Computed values

| Crystal | Symmetry | System | Functional | Remark | Result |
|---|---|---|---|---|---|
| EuGa2Al2(100) surface | I4/mmm | 8.4 Å film | DFT-r2SCAN | doubtful | density of states within about 0.2 eV of the Fermi energy 0.456 states/eV per atom |
| NbNi4Al5(101) surface | P4/mmm | 8.4 Å film | DFT-PBEsol | - | density of states within about 0.2 eV of the Fermi energy 0.593 states/eV per atom |
| Co5BSi2(101) surface | I4/mcm | 7.7 Å film | DFT-PBEsol | - | density of states within about 0.2 eV of the Fermi energy 1.021 states/eV per atom; spin polarisation near the Fermi level -50.08 %; largest local spin magnetic moment μ_spin 0.964 μB |
| La4Sn2O | I4/mmm | - | DFT-PBEsol | - | density of states within about 0.2 eV of the Fermi energy 1.134 states/eV per atom; G_Hill 25.00 GPa; polycrystalline Young's modulus (Hill) 66.46 GPa; stiffness matrix element C11 122.3 GPa; stiffness matrix element C12 41.26 GPa; stiffness matrix element C13 46.41 GPa |
| Ru2RhAl3(10-10) surface | P-3m1 | 7.3 Å film | DFT-r2SCAN | - | density of states within about 0.2 eV of the Fermi energy 0.560 states/eV per atom |
| BaYPt2P2(11-20) surface | P-3m1 | 10.3 Å film | HSE12s | - | density of states within about 0.2 eV of the Fermi energy 0.335 states/eV per atom |
| FeIr2Rh | I-4m2 | - | BEEF-vdW | - | density of states within about 0.2 eV of the Fermi energy 0.980 states/eV per atom; Fermi-surface average of vF 3.483 10⁵ m/s; spin polarisation near the Fermi level 6.54 %; largest local spin magnetic moment μ_spin 2.807 μB |
| Ti6CuTe2 | - | thin film exposing the (10-10) face, about 12 Å thick (on the ordered crystal's own axes) | DFT-r2SCAN | doubtful: the cells may be in different spin or electronic states, so their differences needn't come from the stated change | density of states within about 0.2 eV of the Fermi energy 1.334 states/eV per atom |
| ordered Ge0.5Si2.5C | P3m1 | - | DFT-r2SCAN | - | density of states within about 0.2 eV of the Fermi energy 0.176 states/eV per atom |
| Co2Ni3Cu2(100) surface | I4mm | 6.1 Å film | DFT-PBEsol | - | density of states within about 0.2 eV of the Fermi energy 1.030 states/eV per atom; spin polarisation near the Fermi level -65.02 %; largest local spin magnetic moment μ_spin 1.921 μB |
| epsilon-Ti2N(110) surface | P4_2/mnm | 3.5 Å film | DFT-HSE06 | - | density of states within about 0.2 eV of the Fermi energy 0.635 states/eV per atom |
| IrNi4 | - | thin film exposing the (100) face, about 8 Å thick ({310} on the underlying cubic axes), with Pt for the outermost Ni | vdW-DF-cx | - | density of states within about 0.2 eV of the Fermi energy 1.691 states/eV per atom; spin polarisation near the Fermi level -12.76 %; largest local spin magnetic moment μ_spin 0.572 μB |